Formula	Symmetry	Case	Theory	Remark	Result
Lu-doped wurtzite GaN with Lu on 33.3% of cation sites	-	(0001) film, +2% biaxial strain, one Ga32Lu16N48 SQS, single-domain	r²SCAN	the same calculation in r2SCAN+rVV10 missed its lab check	clamped-film piezoelectric coefficient d33,f along the film normal 11.29 pm/V
Ru(0001) surface with a 1/4 ML p(2×2) oxygen adlayer in hcp hollow sites	-	Si atom (in Cl3Si; bonded to 3 Cl, and to 2 Ru of the surface) of the adsorbed product of the step Si2Cl6 → SiCl3* + SiCl3* (SiCl3 = trichlorosilyl), adsorption density 0.99 nm⁻²	r²SCAN+rVV10	the product may have lower forms	smallest bond length d(Si–Cl) 2.05 Å; longest Si-Cl bond distance 2.14 Å; distance from Si to the nearest surface Ru atom 2.29 Å; maximum Si–Ru bond distance to the substrate 2.95 Å; height h above the top non-H atom of the adsorbate-free slab 1.1 Å
amorphous mixed oxide of indium, gallium and zinc in the atomic proportions 10:1:1	-	O atom (bonded to 4 In; 3.16 Å from the defect) at two interstitial H from a split H2 (charge 0; as one H on metal and a hydroxyl; the metals nearest to either H are In at 1.9 Å, In at 2.0 Å, In at 2.5 Å, In at 2.6 Å and In at 2.7 Å)	r²SCAN	not checked against measurements; a learned potential made the glass; with the core hole its sign may differ	O 1s binding energy shift without final-state effects, relative to the O average in the defect-free film 0.48 eV; O 1s BE shift (initial state only, same atom, defective minus pristine) -0.16 eV
baddeleyite-type HfO2	-	Sn_Hf-W_Hf pair, charge +2, atom: O with 1 W at 2.04 Å, 1 Sn at 2.09 Å and 1 Hf at 2.14 Å, 2.0 Å from the defect	HSE06 ΔSCF on r²SCAN geometries	such values missed their lab check	O 1s core-level shift relative to the same site in the perfect crystal 1.00 eV; O 1s BE shift referenced to the mean over O sites in the pristine host 0.74 eV
wurtzite ZnO	P63mc	vanadium (V, which isn't a vacancy) on Zn's site, charge +1, spin 1, about C3v symmetry, nucleus: O with 4 Zn at 1.96 to 1.98 Å, 3.8 Å from the atom with the most spin, mean of 6 alike	DD-PBE0 on HSE06 geometries	-	¹⁷O A_iso -0.21 MHz; anisotropic ¹⁷O hyperfine coupling constant b (A∥ = a + 2b) -0.18 MHz; eQV_zz/h at the ¹⁷O nucleus -0.13 MHz; Voronoi spin population of the atom 0.000 electrons
amorphous mixed oxide of indium, gallium and zinc in the atomic proportions 1:2:1	-	In atom (bonded to 5 O and 1 H; to 5 O without the defect; 2.29 Å from the defect) at an O vacancy holding one H (charge -1; as H on metal; the missing O was bonded to 2 In and 1 Ga; nearest metals Zn at 1.6 Å, Ga at 1.7 Å, In at 2.3 Å, In at 2.5 Å and In at 3.7 Å)	LAK on r²SCAN geometries	such values missed their lab check, which had only other elements; a learned potential made the glass; metals trap two of the electrons, and in HSE06 such forms are almost never as stable as charge +1	¹¹⁵In NQCC (C_Q) 230 MHz
the transition state of the gas-phase oxidative addition Ru(dmbd)(CO)2 + PH3 → RuH(dmbd)(PH2)(CO)2	-	singlet path, step 2 of 2; dmbd: 2,3-dimethylbutadiene	ωB97X-D3(BJ)	-	length of the P–H bond that is cleaved in the reaction 2.10 Å; Mayer bond order of the reaction's scissile P–H bond 0.25; Ru–P distance (bond formed in the reaction) 2.45 Å; Ru-P Mayer bond order (bond formed by the reaction) 0.79; Ru–H distance (bond formed in the reaction) 1.60 Å; Ru-H Mayer bond order (bond formed by the reaction) 0.62
thermal ALD MoSi2 from MoO2Cl2 + SiH3CH3 (in that order) on Mo/Si-terminated tetragonal MoSi2(110)	-	doses: 10 Pa for 2 s then 100 Pa for 10 s, with 5 s purges	a mean-field microkinetic model on r²SCAN+rVV10//rev-vdW-DF2 (worse than guessing on published processes)	this model missed its lab check; saturation is unsure, as dense layers rebuild the surface; no growth of MoSi2, with solid C favoured; that may be false, as this functional puts deposition too far uphill	net number of Mo atoms deposited per unit area per cycle at 100 °C 0.00 atoms/nm²; net number of Si atoms deposited per unit area per cycle at 100 °C 0.00 atoms/nm²
near-interface V_O in a HfO2/SiO2/Si(110) heterostructure	-	1.2 Å into the amorphous SiO2 from interface 1, the upper (110) face of Si against SiO2, at a site bonded to 2 Si, Fermi level at the VBM of Si, against O2 molecules	HISS	one site in one model; the defect moves or rebonds away from this site; not checked against measurements	E^f (q = 0) 5.47 eV
4H-SiC	-	C_Si-Sc_Si pair, 4H polytype, charge -1, C1 symmetry, local vibrational mode: the 2nd highest of 5, mostly of atoms other than the defect's C, in a phonon gap	r²SCAN	its lab check passed, but had no case like this	harmonic wavenumber ν̃ 710 cm-1; vibrational wavenumber in the harmonic approximation using a cell with 96 sites and a single k point 707 cm-1
MgCl2(s)	R-3m	etch reaction MgCl2(s) + CH3COOH(g) → MgCl(CH3COO)(g) + HCl(g)	ωB97M-V//r²SCAN+rVV10	only r2SCAN+rVV10 has a lab check's verdict	overall ΔE per removed atom 2.45 eV
bare Al(111) substrate	-	ordered monolayer of the phosphonic acid C4H11O3P (R-PO(OH)2 → RPO3* + H2, R = butyl), coverage 3.63 molecules nm⁻², 1 per surface cell	rev-vdW-DF2	this kind of calculation missed its lab check	film thickness from the topmost atom of the uncoated substrate to the topmost atom of the monolayer, ignoring hydrogen 6.8 Å